Computed values

Q: What does Boltzmann equation in r²SCAN+rVV10 give for Hg2CdZnSe4 (space group I-42m) (temperature: 300)?
A: The average κ$_{L}$ at room temperature (BTE, r2SCAN) is 0.71 W m⁻¹ K⁻¹, the worst-direction phonon thermal conductivity k$_{ph}$ at room temperature (Boltzmann transport, r2SCAN) is 0.48 W m⁻¹ K⁻¹, the lattice thermal conductivity anisotropy ratio κ$_{max}$/κ$_{min}$ at room temperature (BTE, r2SCAN) is 1.72, the r2SCAN Boltzmann-equation mean phonon linewidth relative to frequency at room temperature is 5.65 % and the fractional contribution of intermode tunnelling to κ$_{ph}$ at room temperature from the phonon Boltzmann equation in r2SCAN is 15.49 %.

Q: What does the Boltzmann equation for a metal (r²SCAN, scaled by Ziman's formula, with PBEsol's spin-orbit correction) give for Ta$_{3}$BC$_{2}$ (space group P$\bar{3}$m1, #164) (spin-orbit: if heavy)?
A: The r2SCAN Ziman electron-phonon resistivity at 77 K, SOC-corrected where applicable is 3.14 uOhm cm.

Task: estimate the r²SCAN result for Li$_{2}$Mn$_{2}$N$_{3}$ (space group C2/m, #12).
Answer: modulus of elasticity in shear 37 GPa and modulus of elasticity in tension 96 GPa

Task: estimate the r²SCAN+rVV10 result for a ScSbTe$_{3}$(11$\bar{2}$0) slab (space group R3m, #160).
Answer: surface energy 0.64 J/m²

Q: What does r²SCAN+rVV10 give for MgCd$_{2}$Sb$_{6}$ (space group I4$_{1}$22, #98)?
A: The mass density is 5.79 g/cm³, the formation energy with respect to competing phases is 24 meV/atom and the cohesive energy E$_{c}$ is 2.46 eV/atom.

Q: What does r²SCAN give for orthorhombic Y2W3O12 (space group Pbcn)?
A: The net magnetic moment μ is 0.00 μB/atom.

Q: What does r²SCAN give for HfTi2TaN4 (space group P4/mmm)?
A: The net magnetic moment μ is 0.00 μB/atom.

Task: estimate the r²SCAN+U result for Ag$_{7}$Co$_{7}$Au$_{6}$Rh$_{6}$O$_{26}$ (space group R$\bar{3}$, #148).
Answer: enthalpy of formation -0.85 eV/atom